Simulation summary

polar orthorhombic (Pca21) ZrO2 with Ba on 6.25% of the cation sites and compensating vacancies on 3.12% of the O sites, stress-free, one quasi-random Zr30Ba2O62 cell, uniform polarization reversal with oxygen crossing the cation planes, through Pbcm | DFT-LDA (remark: not checked against measurements) | switching barrier: 113.9 meV per formula unit | energy of the reversed state relative to the start, with the dopants left in place: 0.1 meV per formula unit | spontaneous polarization (half the charge switched along c): 59.9 μC/cm²
freestanding Hf0.5Zr0.5O2 membrane with (-101) faces and 8 cation layers, derived from the monoclinic P21/c polymorph, Hf and Zr planes interleaved one by one, 1×2 periodic cell, both faces bare | r²SCAN+rVV10 (remark: not checked against measurements) | surface energy (mean of both faces): 1.73 J/m² | energy relative to the bulk monoclinic (P21/c) phase: 471.8 meV per cation | magnitude of the difference between its faces' vacuum levels: 0.00 eV
gas-phase electron-impact dissociative ionization OsO3F2 + e⁻ → O⁺ + OsO2F2 + 2e⁻ | r²SCAN-D4//ωB97X-D3(BJ) (remark: not checked against measurements) | thermochemical threshold energy at 0 K: 17.82 eV
zinc blende SiC, nickel on the silicon site (NiSi), overall spin moment 1 μB when the defect charge is +1, 2 μB when it is 0 | r²SCAN (remark: such barriers missed their lab check, and real ones can be far lower) | Marcus capture barrier (electron capture at charge +1): 1.27 eV | Marcus capture barrier (hole capture at charge 0): 0.04 eV
a-Si3N4 with 4.3 NH2/nm² and 4.3 NH/nm², reaction N-H* + Ru(tmm)(CO)3 → N-Ru(CO)3(tmm·H)* (Ru(tmm)(CO)3 = tricarbonyl(trimethylenemethane)ruthenium), 1.16 nm² supercell, gas pressure 10 Pa | transition-state theory on r²SCAN+rVV10 (remark: this method missed its lab check on sticking probabilities; its edge-sharing tetrahedra may be unusually reactive; one patch of a glass that a learned potential made; the adsorbed and transition states count from slightly different forms of the surface; the reference surface relaxed to a lower form; the saddle may be that of another motion; the slab has a lower form; with estimated vibrations) | Arrhenius activation energy of the reaction from the adsorbed state (250 °C): 1.03 eV | log10 of the prefactor of the reaction from the adsorbed state in s⁻¹ (250 °C): 12.7 | log10 of the rate constant of the reaction from the adsorbed state in s⁻¹ (250 °C): 2.8 | log10 of the forward rate per site in s⁻¹, ignoring the reverse reaction (250 °C): -4.6
reaction [Pb(H2O)6]²⁺ + C2O4²⁻ ⇌ [Pb(C2O4)(H2O)2] + 4 H2O in aqueous solution, ligand, in any protonation state: oxalate | LC-ωPBE-D3(BJ)/SMD//B3LYP-D4 with no outer waters (remark: the same calculation in ωB97M-V/SMD missed its lab check; the method's mean absolute error on like measurements is 8.8 log units) | log10 of the binding constant at 25 °C: 17.1
clean Pt(111) surface after uptake of 3.7 O atoms/nm², 0.80 nm² slab cell | rev-vdW-DF2//r²SCAN+rVV10 (remark: r2SCAN+rVV10 missed its lab check on level shifts; r2SCAN+rVV10's magnetism here may be an artefact) | work function: 6.04 eV | change in work function from the unmodified surface: 0.11 eV
Cl/Si0.5Ge0.5(100)-(2×1) (two Cl per dimer, one on each atom), BCl3 adsorbed, in-plane cell area 1.22 nm² | r²SCAN+rVV10 (remark: one random arrangement of the alloy) | shortest distance from the molecule's B to the surface's Cl: 3.30 Å
reaction Ru(acac)2* + O* → Ru(acac)* + CH3C(O)2CHC(CH3)O* on Ru(0001), acac: acetylacetonate | rev-vdW-DF2 (remark: this method missed its lab check; only an estimate, as no saddle converged) | activation barrier from the separately adsorbed reactants: 3.00 eV
the reaction Rh(acac)3* → Rh(CH3C(O)CHC(CH2)O)(acac)2* + H* on Rh(111) precovered with 5.7 CO per nm², 1.57 nm² cell, acac: acetylacetonate | harmonic transition-state theory on rev-vdW-DF2 (remark: this method missed its lab check on clean surfaces' barriers; any barrier to entering the layer is left out; may be too fast, as any rise to the separated fragments isn't counted) | log10 of the reaction probability per collision from the gas (300 °C, if the layer doesn't block it): 0.0
amorphous InGaZnO_x (In/Ga/Zn molar ratio 2/1/2), O atom (bonded to 2 In and 2 Zn at 1.99 to 2.18 Å), quenched, defect-free, sample ID 1 | r²SCAN with semicore states (remark: such values missed their lab check; a learned potential made the glass) | quadrupole coupling C_Q of ¹⁷O: -2.21 MHz
isolated Co⁰–Cs⁰ atom pair, lowest-energy electronic state found | scalar-relativistic r²SCAN | highest occupied orbital energy (0.7 Å apart): -1.82 eV | highest occupied orbital energy (0.8 Å apart): -3.54 eV | highest occupied orbital energy (0.9 Å apart): -4.37 eV | highest occupied orbital energy (1 Å apart): -4.46 eV | highest occupied orbital energy (1.1 Å apart): -5.01 eV | highest occupied orbital energy (1.2 Å apart): -5.90 eV
dehydrated amorphous SiO2 with 1.4 free OH groups per nm² and strained, exposed Si atoms, reaction HfCl4 → HfCl3* + Cl* (opening one of the surface's Si-O bonds), in-plane cell area 1.45 nm² | ωB97M-V//r²SCAN+rVV10 (remark: r2SCAN+rVV10 missed its lab check on barriers; a higher saddle may lie on the way; one patch of a glass that a learned potential made; the slab has a lower form) | activation barrier (from the adsorbed state): 0.23 eV | transition-state energy (relative to the separated reactants): -1.07 eV
gas-phase ion-pair formation e⁻ + Hf(MeCp)2Me(OMe) → Hf(MeCp)2Me⁺ + OCH3⁻ + e⁻ | B2GP-PLYP-D3(BJ)//ωB97X-D3(BJ) (remark: not checked against measurements) | thermochemical threshold energy at 0 K: 8.64 eV
one added water molecule (whole or as two hydroxyls) in amorphous In2O3, at a site beside a void where it rests at charge 0 as two hydroxyls, with O bonded to In at 2.16 Å, In at 2.29 Å, In at 2.31 Å, and O bonded to In at 2.12 Å, In at 2.24 Å, In at 2.63 Å, Fermi level at the conduction band minimum, against water vapour | r²SCAN (remark: a learned potential made the glass; not checked against measurements, and a related check on crystals missed; without dispersion; one site in one model) | formation energy (charge 0): -1.75 eV
amorphous form of InGaZnO4, Ga atom (bonded to 4 O; 3.30 Å from the defect) at interstitial H (charge -1; as a hydroxyl; nearest metals Zn at 2.6 Å, Zn at 2.7 Å, In at 2.7 Å, Ga at 3.1 Å and Ga at 3.3 Å) | r²SCAN (remark: not checked against measurements; a learned potential made the glass; metals trap two of the electrons, and in HSE06 such forms are almost never as stable as charge +1; includes a lasting rearrangement of the glass; without the cell's charged background, about 0.2 eV higher per unit of positive charge; with the core hole its sign may differ) | initial-state Ga 1s binding-energy shift (relative to its element's mean in the defect-free film): -0.29 eV | initial-state Ga 1s binding-energy shift (relative to the same atom without the defect): 0.13 eV
bare RuAl(110), surface Ru atom (bonded to H, 6 Al and 4 Ru; 0.1 Å above the adsorbate-free surface's top heavy atom; one of 2 alike) beside intact adsorbed SiMe3(NHSiMe3), coverage 1.00 per nm² | RPBE ΔSCF on r²SCAN+rVV10 geometries (remark: its lab check passed, but had no case like this; at best metastable, as a reacted form is lower) | core-level Ru 3d5/2 binding-energy shift (relative to the substrate's own line): -0.07 eV
gas-phase ion-pair formation e⁻ + Ga(EtCp) → Ga⁺ + EtCp⁻ + e⁻ | ωB97M-V//ωB97X-D3(BJ) (remark: not checked against measurements) | thermochemical threshold energy at 0 K: 7.76 eV
amorphous InGaZnO_x (In/Ga/Zn molar ratio 3/1/1), O atom (bonded to 2 In, 1 Ga and 1 Zn; 3.67 Å from the defect) at interstitial H (charge -1; as a hydroxyl; nearest metals In at 2.5 Å, Zn at 2.7 Å, In at 2.7 Å, In at 2.8 Å and Zn at 3.1 Å) | r²SCAN (remark: not checked against measurements; a learned potential made the glass; it may ionize in a larger cell; metals trap two of the electrons, and in HSE06 such forms are almost never as stable as charge +1; without the cell's charged background, about 0.2 eV higher per unit of positive charge; with the core hole its sign may differ) | initial-state O 1s binding-energy shift (relative to its element's mean in the defect-free film): 0.10 eV | initial-state O 1s binding-energy shift (relative to the same atom without the defect): -0.14 eV
hydroxylated m-ZrO2(-111) (4.5 μ-OH per nm²), band of the symmetric Si-C stretch of CH3 bonded to Si (one mode per cell) at the reacting site after the step O-H* + SiMe3(NMe2) → O-SiMe3* + HNMe2, 1.3 nm² per periodic cell | GGA-PBEsol (remark: such values missed their lab check in r2SCAN+rVV10; the product may have lower forms) | harmonic wavenumber: 608 cm-1
rutile TiO2 with 1 Al for Ti and 1 Sb for Ti in 8 formula units, lowest arrangement found, stress-free, space group Imm2, the ideal rutile cell's axes a ≤ b | r²SCAN+rVV10 (remark: this method missed its lab check; functionals disagree on whether it's polar; undoped rutile TiO2 comes out much too soft) | soft-mode frequency along a: 23 cm-1 | soft-mode frequency along b: 23 cm-1 | soft-mode frequency along c: 116 cm-1 | soft-mode share of the ionic permittivity along a: 0.67 | soft-mode share of the ionic permittivity along b: 0.67 | soft-mode share of the ionic permittivity along c: 0.69
t-HfO2 (110) slab in vacuum (P42/nmc, 6 cation layers), Miller indices referred to a 3.6 × 3.6 × 5.2 Å cell, 1 H2O adsorbed per 26 Å² surface cell on each side | one-shot HSE06 on r²SCAN+rVV10 orbitals and geometries (remark: not checked against measurements; it may have no barrier to the lower form; sensitive to the arrangement of H; only metastable; the k-mesh can miss a band edge) | ionisation energy (face with the higher vacuum level): 7.64 eV | ionisation energy (face with the lower vacuum level): 7.61 eV | electron affinity (face with the higher vacuum level): 1.79 eV | electron affinity (face with the lower vacuum level): 1.76 eV | calculated band gap (counting any surface states): 5.85 eV
gas-phase reaction TiI4 + SiH4 → TiHI3 + SiH3I | transition-state theory on r²SCAN-D4//PBE0-D3(BJ) (remark: not checked against measurements; the saddle lies below the separated products) | log10 of the rate per molecule in s⁻¹ under 100 Pa of the co-reactant (200 °C): -9.3 | log10 of the rate per molecule in s⁻¹ under 100 Pa of the co-reactant (300 °C): -7.1 | log10 of the rate per molecule in s⁻¹ under 100 Pa of the co-reactant (400 °C): -5.6
amorphous In-Ga-Zn oxide (In:Ga:Zn = 10:1:1), Ga atom (neighbours O at 1.85, 1.87, 1.88, 2.01 and 2.09 Å; nearest metal In at 3.21 Å), defect-free, quenched sample 4 | r²SCAN (remark: not checked against measurements; a learned potential made the glass) | initial-state Ga 1s binding-energy shift (relative to its element's mean in the defect-free film): 0.05 eV
Y3Rh3Ga8 [Immm, orthorhombic], r²SCAN geometry, a < b < c setting | GGA-PBEsol | ballistic conductance per area (across the (001) plane): 0.282 ×10¹⁵ S/m² | ballistic conductance per area (across the (100) plane): 0.385 ×10¹⁵ S/m² | ballistic conductance per area (across the (010) plane): 0.413 ×10¹⁵ S/m² | ballistic conductance per area (across the (110) plane): 0.392 ×10¹⁵ S/m² | ballistic conductance per area (across the (101) plane): 0.384 ×10¹⁵ S/m² | ballistic conductance per area (across the (011) plane): 0.380 ×10¹⁵ S/m²
substitutional nitrogen impurity (N_O) in an amorphous oxide of In and Zn in the atomic ratio 1:3, Fermi level at Ec, μ referenced to ½E[N2] and ½E[O2] | r²SCAN (remark: a learned potential made the glass; not checked against measurements, and a related check on crystals missed; a single hole may be bound too weakly) | standard deviation over sites of the formation energy (charge 0): 0.15 eV
sapphire (Al2O3), germanium on the aluminum site (GeAl), charge -2, spin 1/2, about C3 symmetry, nucleus: Al with 6 O at 1.78 to 2.00 Å, 4.04 Å from the atom with the most spin, mean of 3 alike | DD-PBE0 on HSE06 geometries (remark: this charge is never the stable one; the isotropic part lacks core polarization) | isotropic ²⁷Al hyperfine coupling a: 2.66 MHz | axial ²⁷Al hyperfine coupling b (A∥ = a + 2b): 0.36 MHz
bare (110) face of tungsten, reaction Ru(acac)2(CO)2 → Ru(acac)(CO)2* + acac* (Ru(acac)2(CO)2 = bis(acetylacetonato)dicarbonylruthenium), in-plane cell area 1.48 nm² | rev-vdW-DF2//r²SCAN+rVV10 (remark: r2SCAN+rVV10 missed its lab check on barriers; crowded by its periodic images; the adsorbed molecule has a nearly broken bond; the saddle covers only part of the step) | activation barrier (from the adsorbed state): -0.02 eV
rock-salt AlN co-doped with 16.7 at.% Mg and 8.33 at.% Ta (cation basis), stress-free, Al36Mg8Ta4N48 SQS supercell, one configuration | HSE06 on r²SCAN+rVV10 geometries (remark: not checked against measurements) | highest filled level relative to the wurtzite phase's (aligned at the anions): 0.28 eV | lowest empty level relative to the wurtzite phase's (aligned at the anions): -0.66 eV
gaseous Fe(OH), name: hydroxoiron | CCSD(T)//ωB97X-D3(BJ) (remark: not checked against measurements) | anion vertical detachment energy: 1.29 eV
bare Mo(110), surface Mo atom (bonded to 10 Mo, and to N of the adsorbate; 0.1 Å above the adsorbate-free surface's top heavy atom) beside intact adsorbed pyrrole, coverage 0.89 per nm² | r²SCAN on r²SCAN+rVV10 geometries | Bader charge of Mo (ground state): 0.29 e | Bader charge of Mo (with the core hole, counting its charge): -0.15 e
gaseous bis(tert-butylimido)bis(dimethylamido)molybdenum (Mo(NtBu)2(NMe2)2), N atom (bonded to C and Mo; one of 2 alike), in the isolated-molecule limit | HSE06 ΔSCF on r²SCAN+rVV10 geometries (remark: its lab check passed, but lacked some of these elements) | core-level N 1s binding energy (from the vacuum level, calibrated to one measured line): 402.20 eV | core-level N 1s binding-energy shift (relative to N bonded to 3 H in gaseous NH3): -3.32 eV